{"compound": "diamond-cubic Ge", "space_group": "Fd-3m", "system": "Si on Ge's site next to interstitial F, at the measured lattice, charge +1, C1 symmetry, local vibrational mode: the highest of 4, shared by the defect's Si and F", "method": "RPBE", "harmonic wavenumber (64-site cell, one k-point) [cm-1]": 601}
{"compound": "amorphous In-Ga-Zn oxide (In:Ga:Zn = 1:3:2)", "system": "O atom (bonded to 2 Ga and 1 Zn; 2.81 Å from the defect) at interstitial H (charge -1; as H on metal; nearest metals Ga at 1.6 Å, Zn at 2.3 Å, Zn at 2.4 Å, Ga at 2.7 Å and Zn at 3.1 Å)", "method": "HSE06 on r²SCAN geometries", "remark": "such values missed their lab check; a learned potential made the glass; usually not the lowest form at this charge; the sign means little, as η is near 1", "quadrupole coupling C_Q of ¹⁷O [MHz]": -3.31}
{"compound": "bare α-Al2O3(1-102)", "system": "surface Al atom (bonded to 5 O, and to Cl of the adsorbate; 0.3 Å below the adsorbate-free surface's top heavy atom) beside intact adsorbed HfCl4, coverage 0.82 per nm²", "method": "PBEsol ΔSCF on r²SCAN+rVV10 geometries", "remark": "its lab check passed, but had no case like this", "core-level Al 2p3/2 binding-energy shift (relative to the substrate's own line) [eV]": 0.42}
{"compound": "amorphous Al2O3 on amorphous InGaZn4O7", "system": "O atom (bonded to 3 Al at 1.81 to 1.87 Å; 2.6 Å from the defect's centre; 1.5 Å into the amorphous Al2O3 from the interface) at an O vacancy with added F (charge +1; 1.0 Å into the amorphous InGaZn4O7 from the interface) in a stack", "method": "HSE06 ΔSCF", "remark": "atoms' shifts narrowly missed their lab check; one small model of the interface; includes a wider rearrangement of the stack", "core-level O 1s binding-energy shift (relative to the mean line inside the amorphous Al2O3 without the defect) [eV]": 0.91}
{"compound": "Ta5N6", "space_group": "P63/mcm, hexagonal", "system": "Bi_i diffusion", "method": "r2SCAN meta-GGA", "Bader charge of Bi (in the lowest state) [e]": 1.74, "magnetic moment of Bi (in the lowest state) [μB]": 0, "relaxation volume (in the lowest state) [Å³]": 20.0, "shortest Bi-N distance (in the lowest state) [Å]": 2.19}
{"compound": "reaction Ru(PhEt)(chd)* → Ru(cyclo[C(CH2CH2)CHCHCHCHCH])(chd)* + H* on Ru(10-15) precovered with 1.2 PhEt per nm²", "system": "1.69 nm² cell, PhEt: ethylbenzene, chd: 1,3-cyclohexadiene", "method": "rev-vdW-DF2", "C-H distance in the transition state (breaking bond) [Å]": 1.53, "magnitude of the transition state's imaginary frequency (rigid slab) [cm-1]": 951, "net Bader charge on the adsorbate in the transition state [e]": -1.03, "zero-point correction to the forward barrier [eV]": -0.15}
{"compound": "amorphous mixed oxide of indium, gallium and zinc in the atomic proportions 4:2:3", "system": "O atom (bonded to 2 In, 1 Ga and 1 Zn; 2.94 Å from the defect) at an O vacancy holding one H (charge -1; as H on metal; the missing O was bonded to 1 In, 1 Ga and 1 Zn; nearest metals Ga at 1.8 Å, Zn at 2.5 Å, In at 2.6 Å, Zn at 3.0 Å and In at 3.5 Å)", "method": "r2SCAN meta-GGA", "remark": "not checked against measurements; a learned potential made the glass; it may ionize in a larger cell; metals trap two of the electrons, and in HSE06 such forms are almost never as stable as charge +1; without the cell's charged background, about 0.2 eV higher per unit of positive charge; with the core hole its sign may differ", "initial-state O 1s binding-energy shift (relative to its element's mean in the defect-free film) [eV]": 0.14, "initial-state O 1s binding-energy shift (relative to the same atom without the defect) [eV]": -0.05}
{"compound": "amorphous mixed oxide of indium, gallium and zinc in the atomic proportions 5:1:3", "system": "In atom (bonded to 6 O at 2.05 to 2.51 Å), melt-quench model no. 5, without defects", "method": "HSE06 on r²SCAN geometries", "remark": "such values missed their lab check, which had only other elements; a learned potential made the glass", "quadrupole coupling C_Q of ¹¹⁵In [MHz]": 261}
{"compound": "Sn-O bond cleavage of the Sn(OH)3-OIn(OH)2(H2O) cluster for an oxide of In, Ga, Zn or Sn such as IGZO or ITO, by H3PO4 in aqueous solution", "system": "3 extra explicit H2O, [etchant] = 1 M, incoming ligand coordinates to the metal first", "method": "PBE0-D3(BJ)/SMD//B3LYP-D4", "remark": "this method missed its lab check; in ωB97M-V/SMD it lies below a neighboring minimum, so is no barrier from that side; includes the metal's uptake of water; the metal may hold too few waters; forms with a further bridge, which can be much lower, were left out", "Gibbs energy of the second transition state relative to the separated reactants (H transfer, 25 °C) [kJ/mol]": -93.6}
{"compound": "Mo2N", "space_group": "I41/amd, tetragonal", "system": "vanadium dopant on a molybdenum site", "method": "r2SCAN meta-GGA", "Bader charge of V [e]": 1.15, "magnetic moment of V [μB]": 0, "relaxation volume [Å³]": -2.2, "shortest V-N distance [Å]": 1.99}
{"compound": "Si3≡Si• dangling bond near the Al2O3/Si(001) interface", "system": "0.5 Å into the Si from interface 2, the lower (001) face of Si against Al2O3, total charge 0, reaction: Si-F + H2O → Si-OH + HF", "method": "r²SCAN+rVV10 + transition-state theory with a kT/h prefactor", "remark": "one path at one site in one model; not checked against measurements", "log10 of the zero-point-corrected forward rate per second (at 125 °C)": -3.2, "log10 of the zero-point-corrected forward rate per second (at 400 °C)": 3.6, "log10 of the zero-point-corrected reverse rate per second (at 125 °C)": 0.4, "log10 of the zero-point-corrected reverse rate per second (at 400 °C)": 5.7}
{"compound": "interstitial hydrogen near the interface of SiO2 with Si0.75Ge0.25(110) pseudomorphically strained to Si", "system": "9.4 Å into the Si0.75Ge0.25 from interface 2, bonded to 1 Ge + 1 Si at charge +1, bonded to 1 Si at charge -1, Fermi level at the VBM of Si0.75Ge0.25, against H2 molecules", "method": "r2SCAN meta-GGA", "remark": "one site in one model; includes a wider rearrangement of the stack; not checked against measurements", "formation energy (charge +1) [eV]": 1.28, "formation energy (charge 0) [eV]": 1.73}
{"compound": "Mo", "space_group": "Im-3m, cubic", "system": "randomly distributed Ge_Mo substitutional defects, 3.0 defects per 100 lattice sites", "method": "r²SCAN on PBEsol geometries", "rough share of the projected density of states at the Fermi level (on Mo) [%]": 99, "rough share of the projected density of states at the Fermi level (on Ge) [%]": 1}
{"compound": "m-ZrO2", "system": "germanium dopant on a zirconium site paired with a silicon dopant on a zirconium site, charge +1, spin 1/2, about C1 symmetry, nucleus: Zr with 7 O at 2.04 to 2.27 Å, 2.25 Å from the atom with the most spin", "method": "DD-PBE0 on HSE06 geometries", "remark": "the isotropic part is numerically unsure by about 3 MHz; the isotropic part lacks core polarization", "isotropic ⁹¹Zr hyperfine coupling a [MHz]": 5.39}
{"compound": "diamond cubic Si", "space_group": "Fd-3m, cubic", "system": "sulfur substitutional paired with an oxygen interstitial, total magnetic moment 1 μB for q = +1 and 0 μB for q = 0, metastable configuration at q = 0", "method": "HISS", "remark": "such values missed their lab check", "vertical photoionization energy (electron release from charge 0) [eV]": 0.12, "vertical emission energy if radiative (hole capture at charge 0) [eV]": 1.30, "vertical photoionization energy (hole release from charge +1) [eV]": 1.39}
{"compound": "substitutional Sc at the Ti site 3.1 Å below the Si/Ti-terminated TiSi(210) surface", "system": "b shortest, a longest axis (b < c < a)", "method": "rev-vdW-DF2", "remark": "this method missed its lab check on pure metals", "substitution energy (Sc taken from solid Sc, Ti returned to solid Ti) [eV]": 0.12, "segregation energy (from the like site 5.1 Å deep, negative if this site is favored) [eV]": -0.06}
{"compound": "hydroxylated (-111) surface of monoclinic HfO2 with 2.3 terminal OH/nm² and 2.3 bridging OH/nm²", "system": "band of the torsion of OH bonded to Hf (mixed with the motion of the slab's own bonds; one mode per cell) at the reacting site before the step O-H* + RuCp2 → O-Ru(C5H5)* + CpH, computational cell 1.3 nm² in area", "method": "r²SCAN+rVV10", "remark": "less sure, as it couples to atoms that were held", "share of the named motion in the band [%]": 47}
{"compound": "amorphous oxide of Ga and Zn in the atomic ratio 1:1", "system": "Zn atom (bonded to 4 O; 2.77 Å from the defect) at an O vacancy (charge +2; the missing O was bonded to 1 Ga and 3 Zn; nearest metals Ga at 2.1 Å, Zn at 2.7 Å, Zn at 2.8 Å, Zn at 2.9 Å and Ga at 3.2 Å)", "method": "HSE06 on r²SCAN geometries", "remark": "such values missed their lab check; a learned potential made the glass; includes a lasting rearrangement of the glass", "quadrupole coupling C_Q of ⁶⁷Zn [MHz]": -18.6}
{"compound": "phosphorus in place of an titanium atom in amorphous TiSi", "system": "mean value over the sites sampled", "method": "PBEsol on r²SCAN geometries", "remark": "not checked against measurements; a learned potential made the glass; other atoms move most in some hops; some hops don't start from their lowest state; some hops differ from the host atom's; sites were chosen for an easy hop of the host's atom", "activation energy of the vacancy hop relative to Ti's own (barrier difference less binding) [eV]": -0.18}
{"compound": "second transition state in the aqueous cleavage of the Si-Si bond of SiHF2-SiH3 (a cluster model of silicon) by HF2⁻ with NH4⁺", "system": "3 further explicit waters, etchant at 1 mol/L, its parts already together, associative path; at this point: Si-F forms and H transfer", "method": "B3LYP-D4/C-PCM", "Si-Si distance (bond to the leaving group) [Å]": 2.368, "magnitude of the imaginary frequency [cm-1]": 94, "Si-F distance (forming bond) [Å]": 2.244, "angle between the forming bond and the bond to the leaving group [degrees]": 81}
{"compound": "Tl on Au sites at the Σ9 (221)[1-10] STGB in fcc Au", "system": "coverage of 1 Tl per 0.51 nm² of grain boundary, strained in tension perpendicular to the boundary at 0 K without Poisson contraction, 76-site bicrystal supercell with a smallest lateral dimension of 5.8 Å and boundaries separated by 13 Å", "method": "RPBE", "remark": "not checked against measurements; a rearranged structure's, as its atoms slid first; usually a few % past an instability", "ideal tensile strength (the highest normal stress) [GPa]": 4.5}
{"compound": "uncovered (111) face of aluminum", "system": "band of the rock of CH2 bonded to C and Ru (mixed with the rock of CH3 bonded to C; twist of CH2 bonded to C and Ru; the lower in wavenumber of 2 such; one mode per cell) at the reacting site after the step Ru(dmbd)(CO)3 → Ru(dmbd)(CO)2* + CO* (dmbd = 2,3-dimethylbutadiene), computational cell 1.1 nm² in area", "method": "r²SCAN+rVV10", "remark": "not checked against measurements; the product may have lower forms", "infrared intensity (per cell, field normal to the surface) [km/mol]": 0.2}
{"compound": "CO2* → CO* + O* on Rh(211) precovered with 7.5 O/nm²", "system": "slab area 1.07 × 10⁻¹⁴ cm² per cell", "method": "harmonic transition-state theory on r²SCAN+rVV10//rev-vdW-DF2", "remark": "the same calculation in rev-vdW-DF2 missed its lab check on clean surfaces' barriers; the barrier may be too high, as the path starts above the reactants' lowest state; the layer rearranges into a higher form than its reference, and a lower one may exist; the slab's lower magnetic state isn't used", "log10 of the forward rate constant in s⁻¹ (200 °C)": 0.5, "log10 of the forward rate constant in s⁻¹ (300 °C)": 2.3, "log10 of the forward rate constant in s⁻¹ (400 °C)": 3.6, "log10 of the backward rate constant in s⁻¹ (300 °C, per site at unit coverages)": 7.5, "log10 of the reaction probability per collision from the gas (300 °C, if the layer doesn't block it)": -8.5}
{"compound": "gaseous Pd(acac)", "system": "name: (acetylacetonato)palladium", "method": "binary-encounter-Bethe (BEB) theory on G0W0 levels//ωB97X-D3(BJ)", "remark": "not checked against measurements", "total electron-impact ionization cross section at 10 eV [Å²]": 0.591, "total electron-impact ionization cross section at 12 eV [Å²]": 1.86, "total electron-impact ionization cross section at 15 eV [Å²]": 4.29, "total electron-impact ionization cross section at 20 eV [Å²]": 9.18, "total electron-impact ionization cross section at 30 eV [Å²]": 16.1, "total electron-impact ionization cross section at 50 eV [Å²]": 21.9}